With PET-OMAD-S (machine-learned potential), we obtain for VN (P63/mmc) a formation energy of -1.4 eV/atom. Experimentally, VN (face centred cubic, Fm-3m) has a formation enthalpy of -218 kJ/mol.